Calculated properties

When K2Al2S3Te (C2) is calculated with PET-OMat-S (machine-learned potential), the polycrystalline shear modulus in the Voigt-Reuss-Hill approximation is 11.22 GPa, the Hill Young's modulus EH is 29.70 GPa, the Poisson's ratio (Voigt–Reuss–Hill average) is 0.323, the aggregate compressional wave velocity VP is 4.102 km/s, the S-wave velocity of the polycrystalline material is 2.098 km/s and the Debye temperature (elastic) is 227.8 K.
We ran SevenNet-l3i5 (machine-learned potential) on Ru4Au5 (I4/mmm) and found that its polycrystalline shear modulus in the Voigt-Reuss-Hill approximation is 27.90 GPa, its Hill Young's modulus EH is 79.14 GPa, its elastic stiffness constant C11 is 180.9 GPa, its elastic stiffness constant C12 is 143.1 GPa, its elastic stiffness constant C13 is 149.1 GPa and its elastic stiffness constant C33 is 218.0 GPa.
We ran DFT (r2SCAN) on Cs3SO4F (I4/mcm) and found that its polycrystalline shear modulus in the Voigt-Reuss-Hill approximation is 13.61 GPa, its Hill Young's modulus EH is 35.18 GPa, its elastic stiffness constant C11 is 40.37 GPa, its elastic stiffness constant C12 is 19.65 GPa and its elastic stiffness constant C13 is 21.21 GPa.
We ran SevenNet-0 (machine-learned potential) on BeMnSe2 (I-42d) and found that its polycrystalline shear modulus in the Voigt-Reuss-Hill approximation is 23.54 GPa, its Hill Young's modulus EH is 62.11 GPa, its Poisson's ratio (Voigt–Reuss–Hill average) is 0.319, its aggregate compressional wave velocity VP is 4.477 km/s, its S-wave velocity of the polycrystalline material is 2.308 km/s and its Debye temperature (elastic) is 279.6 K.
We ran PET-OMat-S+D3(BJ) (machine-learned potential) on Ga2AlAs3 (Cm) and found that its polycrystalline shear modulus in the Voigt-Reuss-Hill approximation is 39.95 GPa, its Hill Young's modulus EH is 100.4 GPa, its Poisson's ratio (Voigt–Reuss–Hill average) is 0.257, its empirical-model Hv is 6.033 GPa, its aggregate compressional wave velocity VP is 5.079 km/s and its S-wave velocity of the polycrystalline material is 2.906 km/s.
When C14H4F6N4 (P-1) is calculated with PET-MAD-S 1.6+D3(BJ) (machine-learned potential), the polycrystalline shear modulus in the Voigt-Reuss-Hill approximation is 4.07 GPa, the Hill Young's modulus EH is 10.78 GPa and the Poisson's ratio (Voigt–Reuss–Hill average) is 0.326.
We ran hybrid DFT (HSE06) on cubic perovskite TlNiF3 (remark: not the ground state) and found that its polycrystalline shear modulus in the Voigt-Reuss-Hill approximation is 36.89 GPa, its Hill Young's modulus EH is 96.07 GPa, its elastic stiffness constant C11 is 128.5 GPa, its elastic stiffness constant C12 is 57.13 GPa, its elastic stiffness constant C44 is 37.70 GPa and its highest spin magnetic moment among all atomic sites is 1.831 μB.
We ran rVV10 on C10H6Ga2F4N4 (C2/m) and found that its polycrystalline shear modulus in the Voigt-Reuss-Hill approximation is 4.46 GPa, its Hill Young's modulus EH is 12.14 GPa and its Poisson's ratio (Voigt–Reuss–Hill average) is 0.361.
We ran SevenNet-0 (machine-learned potential) on SiC (Pnnm) and found that its polycrystalline shear modulus in the Voigt-Reuss-Hill approximation is 75.19 GPa, its Hill Young's modulus EH is 195.5 GPa, its Poisson's ratio (Voigt–Reuss–Hill average) is 0.300, its aggregate compressional wave velocity VP is 9.257 km/s, its S-wave velocity of the polycrystalline material is 4.948 km/s and its Debye temperature (elastic) is 743.5 K. When SiC (3C, F-43m) is measured, the Debye temperature is 1200 K (300 K). When SiC (6H, P63mc) is measured, the Young's modulus is 448 GPa. When SiC (P63mc) is measured, the transverse speed of sound is 7.62 km/s (ceramic, pressureless sintered Regular Hexoloy, residual porosity, density 3.152 g/cm3, ultrasonic). When SiC (alpha, P63mc) is measured, the shear modulus is 192 GPa (293 K). When SiC (phase not stated) is measured, the Poisson's ratio is 0.16 (engineering ceramic) and the longitudinal speed of sound is 11.82 km/s (ceramic, 293 K, sintered).
We ran PET-MAD-S 1.6 (machine-learned potential) on Nb4RhCu (Cmmm) and found that its polycrystalline shear modulus in the Voigt-Reuss-Hill approximation is 50.41 GPa, its Hill Young's modulus EH is 138.2 GPa, its Poisson's ratio (Voigt–Reuss–Hill average) is 0.371, its aggregate compressional wave velocity VP is 5.212 km/s, its S-wave velocity of the polycrystalline material is 2.362 km/s and its Debye temperature (elastic) is 311.6 K.
We ran PET-OMat-S (machine-learned potential) on Ru4Ni (Immm) and found that its polycrystalline shear modulus in the Voigt-Reuss-Hill approximation is 139.9 GPa, its Hill Young's modulus EH is 357.8 GPa, its Poisson's ratio (Voigt–Reuss–Hill average) is 0.279, its aggregate compressional wave velocity VP is 6.279 km/s, its S-wave velocity of the polycrystalline material is 3.477 km/s and its Debye temperature (elastic) is 486.9 K.
When V7Zn (I4/mmm) is calculated with PET-OMat-S (machine-learned potential), the polycrystalline shear modulus in the Voigt-Reuss-Hill approximation is 25.55 GPa, the Hill Young's modulus EH is 72.78 GPa, the elastic stiffness constant C11 is 202.6 GPa, the elastic stiffness constant C12 is 148.9 GPa, the elastic stiffness constant C13 is 134.8 GPa and the elastic stiffness constant C33 is 201.0 GPa.
We ran DFT-PBEsol on KMnBiCl6 (P312) and found that its polycrystalline shear modulus in the Voigt-Reuss-Hill approximation is 6.22 GPa, its Hill Young's modulus EH is 16.50 GPa, its elastic stiffness constant C11 is 34.32 GPa, its elastic stiffness constant C12 is 19.72 GPa, its elastic stiffness constant C13 is 11.00 GPa and its elastic stiffness constant C33 is 13.47 GPa.
When Co3AlCu3 (Imm2) is calculated with PET-OMat-S (machine-learned potential), the polycrystalline shear modulus in the Voigt-Reuss-Hill approximation is 58.84 GPa, the Hill Young's modulus EH is 156.6 GPa, the Poisson's ratio (Voigt–Reuss–Hill average) is 0.331, the aggregate compressional wave velocity VP is 5.399 km/s, the S-wave velocity of the polycrystalline material is 2.715 km/s and the Debye temperature (elastic) is 399.1 K.
When Sr3SnSe (Pm-3m) is calculated with DFT-PBEsol, the polycrystalline shear modulus in the Voigt-Reuss-Hill approximation is 19.50 GPa, the Hill Young's modulus EH is 48.24 GPa, the elastic stiffness constant C11 is 82.95 GPa, the elastic stiffness constant C12 is 4.42 GPa, the elastic stiffness constant C44 is 11.70 GPa and the Poisson's ratio (Voigt–Reuss–Hill average) is 0.237.
We ran MACE-MPA-0 (machine-learned potential) on ordered Ba0.8Ca0.2O (I4/m) and found that its polycrystalline shear modulus in the Voigt-Reuss-Hill approximation is 37.35 GPa, its Hill Young's modulus EH is 94.28 GPa, its elastic stiffness constant C11 is 117.5 GPa, its elastic stiffness constant C12 is 41.56 GPa, its elastic stiffness constant C13 is 38.84 GPa and its elastic stiffness constant C33 is 120.5 GPa.
When Fe4Co5 (I4/mmm) is calculated with MEAM (force field), the polycrystalline shear modulus in the Voigt-Reuss-Hill approximation is 81.09 GPa, the Hill Young's modulus EH is 215.3 GPa, the elastic stiffness constant C11 is 249.9 GPa, the elastic stiffness constant C12 is 189.8 GPa, the elastic stiffness constant C13 is 186.2 GPa and the elastic stiffness constant C33 is 247.5 GPa.
We ran MACE-MPA-0 (machine-learned potential) on Fe6CoRh (P-4m2) and found that its polycrystalline shear modulus in the Voigt-Reuss-Hill approximation is 79.52 GPa, its Hill Young's modulus EH is 206.2 GPa, its elastic stiffness constant C11 is 335.6 GPa, its elastic stiffness constant C12 is 88.15 GPa, its elastic stiffness constant C13 is 86.61 GPa and its elastic stiffness constant C33 is 328.0 GPa.
We ran SevenNet-l3i5+D3(BJ) (machine-learned potential) on CsInSe2 (C2/c) and found that its polycrystalline shear modulus in the Voigt-Reuss-Hill approximation is 5.65 GPa, its Hill Young's modulus EH is 14.88 GPa, its Poisson's ratio (Voigt–Reuss–Hill average) is 0.316, its aggregate compressional wave velocity VP is 2.142 km/s, its S-wave velocity of the polycrystalline material is 1.111 km/s and its Debye temperature (elastic) is 111.3 K.
We ran SevenNet-l3i5 (machine-learned potential) on LaBi2 (Cmmm) and found that its polycrystalline shear modulus in the Voigt-Reuss-Hill approximation is 14.75 GPa, its Hill Young's modulus EH is 40.35 GPa, its total energy with respect to the Cmcm structure is 14.62 meV atom⁻¹, its Poisson's ratio (Voigt–Reuss–Hill average) is 0.368, its aggregate compressional wave velocity VP is 2.732 km/s and its S-wave velocity of the polycrystalline material is 1.248 km/s.
We ran MACE-MPA-0 (machine-learned potential) on MoAu8 (I4/mmm) (remark: doubtful: it relaxed to a cell whose proportions differ from the given one's by over 8%) and found that its polycrystalline shear modulus in the Voigt-Reuss-Hill approximation is 26.17 GPa, its Hill Young's modulus EH is 73.82 GPa, its elastic stiffness constant C11 is 170.0 GPa, its elastic stiffness constant C12 is 112.4 GPa, its elastic stiffness constant C13 is 126.7 GPa and its elastic stiffness constant C33 is 162.4 GPa.
When Ac2NOCl (P3m1) is calculated with SevenNet-l3i5 (machine-learned potential), the polycrystalline shear modulus in the Voigt-Reuss-Hill approximation is 13.47 GPa, the Hill Young's modulus EH is 36.07 GPa, the elastic stiffness constant C11 is 101.9 GPa, the elastic stiffness constant C12 is 55.86 GPa, the elastic stiffness constant C13 is 13.63 GPa and the elastic stiffness constant C33 is 34.61 GPa.
When Nb2P3 (Cmcm) is calculated with PET-MAD-S 1.6 (machine-learned potential), the polycrystalline shear modulus in the Voigt-Reuss-Hill approximation is 79.31 GPa, the Hill Young's modulus EH is 201.9 GPa, the Poisson's ratio (Voigt–Reuss–Hill average) is 0.273, the aggregate compressional wave velocity VP is 6.614 km/s, the S-wave velocity of the polycrystalline material is 3.697 km/s and the Debye temperature (elastic) is 486.7 K.
We ran PET-OMat-S (machine-learned potential) on Pd9CuSn2 (P4/mmm) and found that its polycrystalline shear modulus in the Voigt-Reuss-Hill approximation is 40.76 GPa, its Hill Young's modulus EH is 112.0 GPa, its elastic stiffness constant C11 is 177.2 GPa, its elastic stiffness constant C12 is 129.2 GPa, its elastic stiffness constant C13 is 135.0 GPa and its elastic stiffness constant C33 is 172.3 GPa.
We ran DFT-PBEsol on Lu2Pd3ZnSi4 (P-4m2) and found that its polycrystalline shear modulus in the Voigt-Reuss-Hill approximation is 47.58 GPa, its Hill Young's modulus EH is 128.0 GPa, its elastic stiffness constant C11 is 188.4 GPa, its elastic stiffness constant C12 is 92.39 GPa, its elastic stiffness constant C13 is 124.2 GPa and its elastic stiffness constant C33 is 191.9 GPa.
We ran MACE-MPA-0 (machine-learned potential) on ordered Hf0.5Zr0.5Co2 (P-3m1) and found that its polycrystalline shear modulus in the Voigt-Reuss-Hill approximation is 44.73 GPa, its Hill Young's modulus EH is 123.1 GPa, its elastic stiffness constant C11 is 233.2 GPa, its elastic stiffness constant C12 is 139.6 GPa, its elastic stiffness constant C13 is 127.6 GPa and its elastic stiffness constant C33 is 229.7 GPa.
We ran PET-OMat-S (machine-learned potential) on Y3Pd3CdIn2 (Amm2) and found that its polycrystalline shear modulus in the Voigt-Reuss-Hill approximation is 28.92 GPa, its Hill Young's modulus EH is 77.51 GPa, its Poisson's ratio (Voigt–Reuss–Hill average) is 0.340, its aggregate compressional wave velocity VP is 3.921 km/s, its S-wave velocity of the polycrystalline material is 1.931 km/s and its Debye temperature (elastic) is 230.1 K.
We ran DFT (r2SCAN) on Mg3Zn3Se5Te (P3m1) and found that its polycrystalline shear modulus in the Voigt-Reuss-Hill approximation is 21.38 GPa, its Hill Young's modulus EH is 56.63 GPa, its elastic stiffness constant C11 is 84.41 GPa, its elastic stiffness constant C12 is 41.78 GPa and its elastic stiffness constant C13 is 33.67 GPa.
When Ti3ZrBi2P2 (P3m1) is calculated with PET-OMat-S (machine-learned potential), the polycrystalline shear modulus in the Voigt-Reuss-Hill approximation is 54.26 GPa, the Hill Young's modulus EH is 138.2 GPa, the elastic stiffness constant C11 is 151.1 GPa, the elastic stiffness constant C12 is 66.78 GPa, the elastic stiffness constant C13 is 79.27 GPa and the elastic stiffness constant C33 is 165.9 GPa.
We ran r2SCAN+D3(BJ) on TeSbCl (P3m1) and found that its polycrystalline shear modulus in the Voigt-Reuss-Hill approximation is 14.47 GPa, its Hill Young's modulus EH is 36.42 GPa, its elastic stiffness constant C11 is 63.06 GPa, its elastic stiffness constant C12 is 16.98 GPa and its elastic stiffness constant C13 is 13.86 GPa.
When SrRhO6I (P312) is calculated with SevenNet-0+D3(BJ) (machine-learned potential), the polycrystalline shear modulus in the Voigt-Reuss-Hill approximation is 34.67 GPa, the Hill Young's modulus EH is 92.04 GPa, the elastic stiffness constant C11 is 178.4 GPa, the elastic stiffness constant C12 is 105.4 GPa, the elastic stiffness constant C13 is 58.52 GPa and the elastic stiffness constant C33 is 85.84 GPa.
When PdAgSn6 (P-1) is calculated with PET-OMat-S (machine-learned potential), the polycrystalline shear modulus in the Voigt-Reuss-Hill approximation is 13.71 GPa, the Hill Young's modulus EH is 37.97 GPa, the Poisson's ratio (Voigt–Reuss–Hill average) is 0.385, the aggregate compressional wave velocity VP is 3.111 km/s, the S-wave velocity of the polycrystalline material is 1.347 km/s and the Debye temperature (elastic) is 154.0 K.